Computed values

clean Si(111)-2×2 with adatoms, band of the bend of SiH bonded to four Si (2 modes per cell) at the reacting site after the step PH3(g) → PH2* + H* (at an adatom and the nearest rest atom (bare Si and bare Si)), 1.5 nm² cell / PBEsol (remark: not checked against measurements; the product may have lower forms; rough, from few k-points) / infrared intensity (per cell, summed over both in-plane directions): 630 km/mol